crystal & symmetry & system & method & remark & formation energy per atom [eV atom⁻¹] \\
\hline
Hf$_2$TiMo$_9$ & Immm, No. 71 & - & PBEsol & - & -0.09 \\
Sc2NO & C2/c & - & BEEF-vdW & doubtful: it includes the strain energy of another functional's geometry & -2.52 \\
Rb$_2$MgFeH$_6$ & P-3m1, No. 164 & - & MACE-MPA-0+D3(BJ) (machine-learned potential) & - & -0.31 \\
SrP2 & P21/c & - & r²SCAN & - & -0.96 \\
Ca$_4$AlSn$_3$ & I4/mcm, No. 140 & - & HSE06 & doubtful: it includes the strain energy of another functional's geometry & -0.60 \\
TaMo$_3$Ru$_{10}$Co$_2$ & I4/mmm, No. 139 & - & BEEF-vdW & doubtful: it includes the strain energy of another functional's geometry & -0.04 \\
Ta$_{10}$CoIr & C2/m, No. 12 & - & SevenNet-l3i5 (machine-learned potential) & - & -0.10 \\
ordered Mg$_{0.4}$Zn$_{0.6}$S$_{0.2}$Se$_{0.8}$ & P1, No. 1 & - & PET-MAD-S 1.6 (machine-learned potential) & - & -1.13 \\
ordered Cd$_{0.25}$Hg$_{0.25}$Mg$_{0.5}$S$_{0.25}$Se$_{0.75}$ & Cm, No. 8 & - & HSE06 & - & -0.97 \\
SbH$_4$I & P4/nmm, No. 129 & - & PET-OMAD-S+D3(BJ) (machine-learned potential) & - & 0.06 \\
Bi$_2$Sb$_4$SeTe$_8$ & C2/m, No. 12 & two-dimensional (2D) nanosheet, 1 layer & rVV10 & - & -0.09 \\
Mo$_2$GaB & P6$_3$/mmc, No. 194 & - & vdW-DF3-opt2 & doubtful: it includes the strain energy of another functional's geometry & -0.25 \\
Nb$_3$Ga$_2$C & P4$_1$32, No. 213 & - & PBEsol & - & -0.50 \\
MnRh$_6$In$_5$ & Cmmm, No. 65 & - & PET-OMat-S (machine-learned potential) & - & -0.39 \\
FeCoNi & P4/mmm, No. 123 & - & r²SCAN & - & -0.03 \\
Ba6SeS4 & C2/m & - & PBEsol & - & -1.88 \\
Ca$_3$Mg$_4$ & P6$_3$/m, No. 176 & - & r²SCAN-L & doubtful: it includes the strain energy of another functional's geometry & -0.01 \\
HfTi3C3N & R3m & - & LDA & doubtful: it includes the strain energy of another functional's geometry & -1.35 \\
BaGa$_4$O$_7$ & Pmn2$_1$, No. 31 & - & PBEsol & - & -2.11 \\
Nb$_2$V$_3$W$_3$ & Cmmm, No. 65 & - & MACE-MPA-0 (machine-learned potential) & - & -0.02 \\
Mg8Rh2Au & C2/m & - & MACE-MPA-0 (machine-learned potential) & - & -0.38 \\
TaIrZn$_2$ & F-43m, No. 216 & - & r²SCAN+SOC & - & -0.33 \\
lithium cesium molybdate & P6$_3$, No. 173 & - & r²SCAN & - & -2.32 \\
CuBiO$_3$ & Pnma, No. 62 & - & MACE-MPA-0 (machine-learned potential) & - & -1.03 \\
Ca$_4$Pd$_3$PtIn$_2$ & P1, No. 1 & - & PET-OMAD-S (machine-learned potential) & - & -0.75 \\
Co5Pd & P-3m1 & - & r²SCAN & - & 0.04 \\
AgNb$_3$O$_8$ & Cm, No. 8 & - & r²SCAN & - & -2.49 \\
ScZrIn & I4mm, No. 107 & - & MACE-MPA-0 (machine-learned potential) & doubtful: it relaxed to a cell whose proportions differ from the given one's by over 8% & -0.28 \\
CdHg5S3Se3 & Cm & - & PET-OMAD-S (machine-learned potential) & - & -0.25 \\
La$_2$Al$_2$Ge & Cmcm, No. 63 & - & HSE06 & doubtful: it includes the strain energy of another functional's geometry & -0.76 \\
TiPdGe & P6$_3$mc, No. 186 & - & WC & doubtful: it includes the strain energy of another functional's geometry & -0.66 \\
Ta$_3$TeSe$_5$ & Cm, No. 8 & - & r²SCAN+D3(BJ) & - & -0.83 \\